Computed values

We ran r2SCAN on Pca2₁ HfO2 with 6.25% Gd on cation sites, compensated by vacancies on 1.56% of O sites (film orientation (001), biaxial strain +1%, one Hf30Gd2O63 SQS, switching path: uniform, via tetragonal) (remark: not checked against measurements; the tetragonal structure is no minimum here, so the path may pass by others) and found that its energy difference between the reversed and initial states at fixed dopant positions is 21.9 meV per formula unit and its c-axis spontaneous polarization, half the polarization change on switching is 43.7 μC/cm2.